First-principles data

Within PBE0-D3(BJ)/SMD//B3LYP-D4, Si-F bond cleavage in Si(SiH3)3-F (cluster model of halogen-etched Si) by aqueous OH⁻ (2 additional explicit H₂O, etchant at 1 mol L⁻¹, associative reaction path) (remark: this method missed its lab check; the change with temperature is unreliable; rough, as its top isn't a saddle) is found to have a log10 of the reaction rate per bond in 1/s from the Eyring equation at 80 °C with 1 M etchant of 6.1.

Within harmonic transition-state theory on r2SCAN+rVV10//rev-vdW-DF2, the reaction CHNH2* → NH2* + CH* on Si-terminated HfSi(210) (axes b < c < a) (remark: the same calculation in rev-vdW-DF2 missed its lab check on barriers) is found to have a log10 of the rate constant of the forward reaction in s⁻¹ at 200 °C of 3.9, a log10 of the rate constant of the forward reaction in s⁻¹ at 300 °C of 5.6, a log10 of the rate constant of the forward reaction in s⁻¹ at 400 °C of 6.9 and a common logarithm of the rate constant of the back reaction in s⁻¹ per site, at 300 °C and unit coverages of 1.8.

the gas-phase ion-pair formation e⁻ + BH(NMe2)2 → B(NMe2)2⁺ + H⁻ + e⁻ was studied in r2SCAN-D4//ωB97X-D3(BJ) (remark: not checked against measurements), where its thermodynamic energy threshold E_thr at 0 K equals 8.68 eV.

Mode I cleavage on (100) in Au (gold) (space group Fm-3m) (bulk interplanar distance at the cut d = 2.06 Å) was studied in PBEsol on rescaled r2SCAN geometries (remark: not checked against measurements), where its Griffith work of fracture after relaxation in a 1×1 in-plane cell (both fracture surfaces together) equals 2.37 J m-2, its unrelaxed cleavage energy (total for both faces) equals 2.38 J m-2 and its maximum traction under rigid separation (estimated at the r2SCAN peak-traction opening) equals 17.6 GPa.

An O atom (bonded to 1 In and 2 Zn; to 1 In and 3 Zn without the defect; 1.64 Å from the defect) at interstitial H (charge +1; as a hydroxyl; nearest metals Zn at 2.4 Å, Zn at 2.4 Å, Zn at 2.5 Å, Zn at 2.7 Å and Zn at 2.8 Å) in a-InGaZnO (In:Ga:Zn = 1:1:4) was studied in HSE06 on r2SCAN geometries (remark: such values missed their lab check; a learned potential made the glass; the sign means little, as η is near 1), where its ¹⁷O QCC (C_Q) equals 4.23 MHz.

the elementary step CCO* + * → C2* + O* on W(110) was studied in rev-vdW-DF2, where its dTS(C-O), breaking bond equals 1.58 Å, its magnitude of the imaginary vibrational wavenumber at the saddle point, slab kept rigid equals 320 cm⁻¹, its total net Bader charge of the adsorbed species in the TS geometry equals -1.97 e and its ΔE_ZPE‡ for the forward reaction equals -0.04 eV.

wurtzite-structure AlN containing 8.33 at.% magnesium and 8.33 at.% zirconium relative to total cations ((0001)-oriented film at 0% biaxial strain, single Al40Mg4Zr4N48 special quasirandom structure) was studied in r2SCAN+rVV10, where its ECN(Al) equals 4.0, its mean bond length of aluminum atoms equals 1.896 Å, its ECN(Mg) equals 4.0, its mean bond length of magnesium atoms equals 2.055 Å, its ECN(Zr) equals 4.0 and its mean bond length of zirconium atoms equals 2.056 Å.

Within rev-vdW-DF2//r2SCAN+rVV10, the etch step *MoF4 + *F → MoF5(g) (the Mo is an adatom, and takes F from the terrace) on Mo(110) with 0.9 F/nm² on the terrace (A = 1.12 nm² per surface cell) (remark: not checked against measurements; the open-shell product is less sure) is found to have a net reaction energy after product desorption of 4.65 eV, an E_des of the gaseous product of 3.72 eV and a desorption energy of the gaseous product from its lowest adsorbed form found of 3.99 eV.

Within RPBE-D3//r2SCAN+rVV10, H2S adsorbed on the clean m-HfO2(001) surface (undissociated, 0.95 molecules/nm²) (remark: not checked against measurements; the surface is metastable, as it has a lower form; at best metastable, as a reacted form is lower in r2SCAN+rVV10) is found to have an adsorption energy, defined as E(adsorbate/surface) − E(surface) − E(free adsorbate) of -0.79 eV.

the OH⁺ + RuF2 + 2e⁻ fragmentation channel of gas-phase RuF2(OH) under electron impact was studied in B2GP-PLYP-D3(BJ)//ωB97X-D3(BJ) (remark: not checked against measurements), where its thermodynamic energy threshold E_thr at 0 K equals 15.33 eV.

Within harmonic transition-state theory on r2SCAN+rVV10//rev-vdW-DF2, the CH3O* → CH3* + O* step on the Si-terminated PtSi(011) slab (axes b < a < c) (remark: the same calculation in rev-vdW-DF2 missed its lab check on barriers; the surface itself rearranges) is found to have a common logarithm of the rate constant of the back reaction in s⁻¹ per site, at 300 °C and unit coverages of -13.2.

gaseous TiI3 (name: titanium triiodide) was studied in CCSD(T)//ωB97X-D3(BJ) (remark: not checked against measurements; a large triples correction), where its adiabatic ionization potential equals 8.00 eV.